Calculated properties

* Ba2CaFeV2F14 [C2/c, #15]: r2SCAN+U electron density of states mass 27 m_e, effective density of conduction states at 300 K 3.5e+21 per cm³, distance to the next conduction band of its spin 0.00 eV, distance to the conduction bottom of the other spin 1.28 eV, hole density of states mass 25 m_e, effective density of valence states at 300 K 3.2e+21 per cm³